## Au<sub>2</sub>PtNb<sub>2</sub> (space group No. 71)
r2SCAN meta-GGA results
stiffness matrix element C<sub>44</sub>: 112 GPa
stiffness matrix element C<sub>55</sub>: 26.6 GPa
stiffness matrix element C<sub>66</sub>: 123 GPa

## Au<sub>11</sub>BaGe (space group No. 12)
r2SCAN meta-GGA results
imaginary part of the dielectric constant due to interband transitions at 0.5 eV: 102
imaginary part of the dielectric constant due to interband transitions at 0.75 eV: 75
imaginary part of the dielectric constant due to interband transitions at 1 eV: 49
imaginary part of the dielectric constant due to interband transitions at 1.25 eV: 34
imaginary part of the dielectric constant due to interband transitions at 1.5 eV: 22
imaginary part of the dielectric constant due to interband transitions at 2 eV: 14

## NiBa<sub>3</sub>Ge<sub>2</sub>O<sub>8</sub> (space group No. 164)
r2SCAN+U shifted to the HSE06 gap results
ordinary refractive index at 589 nm: 1.87
n<sub>c</sub>(589 nm): 1.92

## GaIn<sub>5</sub>Ca<sub>2</sub> (space group No. 139)
r2SCAN meta-GGA results
Ga NQCC (absolute value): 16.9 MHz
highest NQR transition frequency for Ga: 8.46 MHz

## Al<sub>6</sub>La (space group No. 125)
r2SCAN meta-GGA results
real dielectric function ε<sub>1</sub>(633 nm): -1.8
imaginary dielectric function ε<sub>2</sub>(633 nm): 34

## Lu<sub>2</sub>Ba<sub>3</sub>O<sub>5</sub>F<sub>2</sub> (space group No. 139)
r2SCAN shifted to the HSE06 gap results
refractive index extrapolated to infinite wavelength: 1.83
electronic contribution to the dielectric constant: 3.36
refractive index at 589 nm: 1.86
double refraction at long wavelengths: 0.010
birefringence at 589 nm: 0.011
Abbe number (ν<sub>d</sub>): 45

## KH<sub>2</sub>PO<sub>4</sub> (space group No. 122)
r2SCAN meta-GGA results
formation energy per atom: -2.0 eV/atom
observed: formation enthalpy -1569 kJ/mol (298 K)

## BaMnWO6 (space group P312)
HSE06 hybrid DFT results
computed minimum vertical gap between the valence and conduction bands: 3.70 eV
computed E<sub>g</sub> (with SOC): 3.66 eV

## AlPtLa<sub>4</sub> (space group No. 11)
r2SCAN meta-GGA results
real dielectric function ε<sub>1</sub>(633 nm): -9.4
imaginary dielectric function ε<sub>2</sub>(633 nm): 23

## Pt<sub>4</sub>YLa<sub>2</sub>Ge<sub>3</sub> (space group No. 115)
r2SCAN meta-GGA results
lanthanum 5d occupation number per atom: 2.0
La 5d-band center vs. E<sub>F</sub> (occupied states): -2.72 eV
lanthanum 4f occupation number per atom: 0.2
La 4f-band center vs. E<sub>F</sub> (occupied states): -2.16 eV
yttrium 4d occupation number per atom: 2.1
Y 4d-band center vs. E<sub>F</sub> (occupied states): -2.92 eV

## ULi<sub>2</sub>SeS<sub>2</sub> (space group No. 12)
r2SCAN meta-GGA results
d<sub>NN</sub>(Li–S): 2.65 angstrom
d<sub>NN</sub>(Li–Se): 2.69 angstrom
d<sub>NN</sub>(U–S): 2.69 angstrom

## CaIr2Si2 (space group P4/nmm)
r2SCAN meta-GGA results
mean Bader charge on calcium atoms: 1.43 e
mean Bader charge on iridium atoms: -1.88 e
mean Bader charge on silicon atoms: 1.16 e